DFT results

r2SCAN+rVV10 gives Na3AcSb2Se6 (C2/m) a theoretical energy band gap of 1.88 eV.
HSE06 predicts that TaZnAcO5 (C2/c, no. 15) has a theoretical energy band gap of 5.17 eV.
r2SCAN predicts that Al2Ga5V5 (C2/m, no. 12) has a theoretical energy band gap of 0.00 eV.
HSE06 predicts that CuLaBaS3 (Pnma, no. 62) has a theoretical energy band gap of 1.91 eV.